PBE run on Al2LiRh (space group Fm-3m, no. 225), keeping the LiRhGa2 lattice finished: average nearest-neighbor distance = 2.633 Å, average distance from the Al site to its 8 nearest neighbors = 2.633 Å
PBE run on AlSb (space group Fm-3m), on the lattice of InSb finished: average nearest-neighbor distance = 3.063 Å, average distance from the Al site to its 6 nearest neighbors = 3.063 Å
PBE run on Eu3GaO (space group Pm-3m), +3% uniaxial strain along [111], other dimensions held finished: average nearest-neighbor distance = 2.701 Å, minimum first-shell distance around Eu = 2.500 Å, longest Eu bond length in the first coordination shell = 2.500 Å
r2SCAN run on CsGeBr3 (space group Pm-3m), on the lattice of CsSnBr3 finished: average nearest-neighbor distance = 3.151 Å, average distance from the Ge site to its 6 nearest neighbors = 2.910 Å
PBE+D3(BJ) run on hafnium trisulfide (space group P2_1/m, no. 11), +4.5% (001) biaxial strain, out-of-plane dimension fixed finished: average nearest-neighbor distance = 2.343 Å, minimum first-shell distance around S = 2.083 Å, longest S bond length in the first coordination shell = 2.775 Å
PBE+D3(BJ) run on HfReS2Se2 (space group P-6m2, no. 187), keeping the MoReS2Se2 lattice finished: average nearest-neighbor distance = 2.502 Å, average distance from the Hf site to its 6 nearest neighbors = 2.613 Å
PBEsol run on FeSe2 (space group Pnnm), on the lattice of FeTe2 finished: average nearest-neighbor distance = 2.504 Å, average distance from the Se site to its 3 nearest neighbors = 2.536 Å
r2SCAN run on CdS2Sn (space group P4/mmm, no. 123), under uniaxial strain of +3% in the [100] direction, other dimensions fixed finished: average nearest-neighbor distance = 2.810 Å, minimum first-shell distance around Sn = 2.810 Å, longest Sn bond length in the first coordination shell = 2.858 Å
PBE run on ordered Ta0.5Nb0.5 (space group Cmmm, no. 65), keeping the TaW lattice finished: average nearest-neighbor distance = 2.789 Å, average distance from the Nb site to its 8 nearest neighbors = 2.807 Å
PBE run on HfO6V2 (space group C222, no. 21), -3% (100) biaxial strain, out-of-plane dimension fixed finished: average nearest-neighbor distance = 1.778 Å, minimum first-shell distance around O = 1.756 Å, longest O bond length in the first coordination shell = 1.929 Å
PBEsol run on PtGe (space group Pnma), on the lattice of NiGe finished: average nearest-neighbor distance = 2.387 Å, average distance from the Pt site to its 10 nearest neighbors = 2.553 Å
r2SCAN run on SnSi7C8 (space group P3m1), +2.4% biaxial strain in the (0001) plane, other dimensions held finished: average nearest-neighbor distance = 1.907 Å, minimum first-shell distance around C = 1.851 Å, longest C bond length in the first coordination shell = 2.065 Å
PBEsol run on HfSeTe, two-dimensional crystal finished: average nearest-neighbor distance = 2.738 Å, out-of-plane distance between the outermost atoms = 3.513 Å, unit-cell parameter a = 3.719 Å, average distance from the Hf site to its 6 nearest neighbors = 2.778 Å
r2SCAN run on InAl2As2Sb (space group Imm2), -3% uniaxial strain along [001], other dimensions held finished: average nearest-neighbor distance = 2.519 Å, minimum first-shell distance around In = 2.612 Å, longest In bond length in the first coordination shell = 2.741 Å
PBE run on thallium gallium diselenide (space group I222, no. 23), under uniaxial strain of +3% in the [010] direction, other dimensions fixed finished: average nearest-neighbor distance = 2.729 Å, minimum first-shell distance around Ga = 2.471 Å, longest Ga bond length in the first coordination shell = 4.099 Å
PBEsol run on CsLaS6Ti2 (space group P-6m2, no. 187), keeping the CsLaTi2Se6 lattice finished: average nearest-neighbor distance = 2.635 Å, average distance from the S site to its 2 nearest neighbors = 2.436 Å
PBEsol run on rhombohedral antimony, +2.4% (0001) biaxial strain, out-of-plane dimension fixed finished: average nearest-neighbor distance = 2.963 Å, minimum first-shell distance around Sb = 2.963 Å, longest Sb bond length in the first coordination shell = 3.361 Å
PBE run on AsCu3S4 (space group Pmn2_1, no. 31), +1.5% (001) biaxial strain, out-of-plane dimension fixed finished: average nearest-neighbor distance = 2.307 Å, minimum first-shell distance around As = 2.305 Å, longest As bond length in the first coordination shell = 2.328 Å
PBEsol run on CCuNSe (space group R3m, no. 160), keeping the CuCNS lattice finished: average nearest-neighbor distance = 1.483 Å, d_avg (Se site to first-shell neighbours) = 1.791 Å
PBE run on F7Rb3Ti (space group P4/mbm, no. 127), under uniaxial strain of -1.5% in the [100] direction, other dimensions fixed finished: average nearest-neighbor distance = 2.259 Å, minimum first-shell distance around Rb = 2.814 Å, longest Rb bond length in the first coordination shell = 3.104 Å
PBEsol run on In2GaPSb2 (space group P3m1), on the lattice of In2GaAsSb2 finished: average nearest-neighbor distance = 2.638 Å, average distance from the P site to its 4 nearest neighbors = 2.638 Å
PBE run on ordered As2S1.5Se1.5, two-dimensional crystal finished: average nearest-neighbor distance = 2.432 Å, out-of-plane distance between the outermost atoms = 5.733 Å, unit-cell parameter a = 3.690 Å, lattice parameter b = 9.483 Å, d_avg (As site to first-shell neighbours) = 2.498 Å
r2SCAN run on KNaSe (space group F-43m), on the lattice of RbNaSe finished: average nearest-neighbor distance = 3.269 Å, average distance from the K site to its 4 nearest neighbors = 3.269 Å
r2SCAN run on GaIn2Sb3 (space group Cc, no. 9), +1% (010) biaxial strain, out-of-plane dimension fixed finished: average nearest-neighbor distance = 2.732 Å, minimum first-shell distance around Sb = 2.671 Å, longest Sb bond length in the first coordination shell = 2.860 Å
PBEsol run on CoNi2Pd (space group I-4m2), on the lattice of CoNi2Cu finished: average nearest-neighbor distance = 2.449 Å, average distance from the Pd site to its 12 nearest neighbors = 2.467 Å
PBE run on bismuth oxyselenide (space group I4/mmm, no. 139), under uniaxial strain of +1.5% in the [001] direction, other dimensions fixed finished: average nearest-neighbor distance = 2.545 Å, minimum first-shell distance around Bi = 2.346 Å, longest Bi bond length in the first coordination shell = 2.346 Å
r²SCAN+D3(BJ) run on F2HP (space group P2_12_12_1, no. 19), +2% (001) biaxial strain, out-of-plane dimension fixed finished: average nearest-neighbor distance = 1.508 Å, minimum first-shell distance around F = 1.600 Å, longest F bond length in the first coordination shell = 1.609 Å
PBEsol run on CdTe (space group I-4m2), on the lattice of HgTe (remark: doubtful: the k-mesh, or the interpolation on it, may be too coarse) finished: average nearest-neighbor distance = 3.042 Å, average distance from the Cd site to its 6 nearest neighbors = 3.054 Å
PBE+D3(BJ) run on Sb2Se2Te (space group R-3m, no. 166), +2% (0001) biaxial strain, out-of-plane dimension fixed finished: average nearest-neighbor distance = 2.905 Å, minimum first-shell distance around Sb = 2.841 Å, longest Sb bond length in the first coordination shell = 3.160 Å
r2SCAN run on Al3Ga2In3P8 (space group Cm, no. 8), +1.5% (001) biaxial strain, out-of-plane dimension fixed finished: average nearest-neighbor distance = 2.414 Å, minimum first-shell distance around Al = 2.365 Å, longest Al bond length in the first coordination shell = 2.446 Å
r2SCAN run on BiLiO6W (space group Imma, no. 74), keeping the LiSbWO6 lattice finished: average nearest-neighbor distance = 1.976 Å, average distance from the Bi site to its 6 nearest neighbors = 2.064 Å
PBEsol run on Ni2Th (space group Fd-3m, no. 227), keeping the ThIr2 lattice finished: average nearest-neighbor distance = 2.848 Å, average distance from the Ni site to its 6 nearest neighbors = 2.693 Å